DFT results

Within HSE, the (001) face of Al₂IrSc (space group #63) (slab thickness = 14.0 Å) is found to have an electronic DOS in a window of about ±0.2 eV centered on the Fermi energy of 0.412 states/eV per atom.
Within SOGGA, a (0001) slab of CuPd₃ (~9 Å thick, outermost Cu replaced by Zn) (remark: doubtful) is found to have an electronic DOS in a window of about ±0.2 eV centered on the Fermi energy of 1.052 states/eV per atom.
MgPdZnZr (space group #216) was studied in HISS, where its electronic DOS in a window of about ±0.2 eV centered on the Fermi energy equals 0.390 states/eV per atom and its mean Fermi velocity ⟨v_F⟩ equals 5.302 10⁵ m/s.
Within r²SCAN, AlCaPt₂Si (space group #129) is found to have an electronic DOS in a window of about ±0.2 eV centered on the Fermi energy of 0.551 states/eV per atom.
ScZrSnC (space group P-6m2) was studied in HSE, where its electronic DOS in a window of about ±0.2 eV centered on the Fermi energy equals 0.275 states/eV per atom.
Within GGA-PBEsol, the (100) face of CPRu₂Y (space group #63) (slab thickness = 7.5 Å) is found to have an electronic DOS in a window of about ±0.2 eV centered on the Fermi energy of 0.707 states/eV per atom.
Within r²SCAN, Ag₂InSr₂ (space group #15) is found to have an electronic DOS in a window of about ±0.2 eV centered on the Fermi energy of 0.598 states/eV per atom.
Within BLYP, the (110) surface of NbV5W4 (space group P4/mmm) (8.6 Å film) is found to have an electronic DOS in a window of about ±0.2 eV centered on the Fermi energy of 1.032 states/eV per atom.
A (110) slab of BiMnO₄ (roughly 8 angstroms thick, using the ordered phase's crystallographic axes, outermost oxygen atoms replaced by selenium) was studied in HSE, where its electronic DOS in a window of about ±0.2 eV centered on the Fermi energy equals 0.194 states/eV per atom, its degree of spin polarisation around E_F equals 100 % and its maximum local spin moment equals 3.248 μB.
Within optPBE-vdW, the (110) surface of MnNi2Al3 (space group P4/mmm) (7.9 Å film) is found to have an electronic DOS in a window of about ±0.2 eV centered on the Fermi energy of 0.496 states/eV per atom, a degree of spin polarisation around E_F of -5.98 % and a maximum local spin moment of 2.924 μB.
Se₆TlU₂ (space group #71) was studied in LDA, where its electronic DOS in a window of about ±0.2 eV centered on the Fermi energy equals 1.640 states/eV per atom, its degree of spin polarisation around E_F equals 92.15 % and its maximum local spin moment equals 1.667 μB.
Ga₂Ir₂La (space group #129) was studied in r²SCAN, where its electronic DOS in a window of about ±0.2 eV centered on the Fermi energy equals 0.428 states/eV per atom.
Within GGA-PBEsol, the (110) face of GeSi₃VW (space group #99) (slab thickness = 9.0 Å) is found to have an electronic DOS in a window of about ±0.2 eV centered on the Fermi energy of 0.719 states/eV per atom.
Within r²SCAN+SOC, Ag₄PdZn₅ (space group #123) is found to have an electronic DOS in a window of about ±0.2 eV centered on the Fermi energy of 0.287 states/eV per atom.
Within r²SCAN, AmClO (space group #129) (remark: doubtful) is found to have an electronic DOS in a window of about ±0.2 eV centered on the Fermi energy of 0.689 states/eV per atom and a degree of spin polarisation around E_F of 100 %.
The (10-10) surface of ScAgGe (space group P-62m) (13.8 Å film) was studied in GGA-PBEsol, where its electronic DOS in a window of about ±0.2 eV centered on the Fermi energy equals 0.400 states/eV per atom.
Within r²SCAN, the (101̄1) face of Fe₇V₆ (space group #166) (slab thickness = 3.9 Å) (remark: doubtful) is found to have an electronic DOS in a window of about ±0.2 eV centered on the Fermi energy of 0.751 states/eV per atom, a degree of spin polarisation around E_F of -17.81 % and a maximum local spin moment of 3.085 μB.
The (0001) face of Mg₂RuSn (space group #194) (slab thickness = 8.6 Å) was studied in HSE, where its electronic DOS in a window of about ±0.2 eV centered on the Fermi energy equals 0.475 states/eV per atom.
Within r²SCAN, the (11-20) surface of Fe3Co5 (space group P3m1) (4.9 Å film) (remark: doubtful: the cells may differ in a second way, such as a distortion that only some of them made, so their differences needn't come from the stated change) is found to have an electronic DOS in a window of about ±0.2 eV centered on the Fermi energy of 0.813 states/eV per atom, a degree of spin polarisation around E_F of -58.97 % and a maximum local spin moment of 3.211 μB.
Ag₃MnS₄ (space group #121) was studied in LDA, where its electronic DOS in a window of about ±0.2 eV centered on the Fermi energy equals 0.324 states/eV per atom, its degree of spin polarisation around E_F equals 84.08 % and its maximum local spin moment equals 1.998 μB.
Within HISS, Nb₂RuTe₄ (space group #12) is found to have an electronic DOS in a window of about ±0.2 eV centered on the Fermi energy of 0.246 states/eV per atom.
The (101) face of AlSc₅Zn₄ (space group #123) (slab thickness = 13.0 Å) was studied in r²SCAN, where its electronic DOS in a window of about ±0.2 eV centered on the Fermi energy equals 0.854 states/eV per atom.
Within r²SCAN, the (110) face of Ca₅Ga (space group #123) (slab thickness = 7.9 Å) is found to have an electronic DOS in a window of about ±0.2 eV centered on the Fermi energy of 0.934 states/eV per atom.
IrZr₂ (space group #140) was studied in GGA-PBEsol, where its electronic DOS in a window of about ±0.2 eV centered on the Fermi energy equals 1.192 states/eV per atom.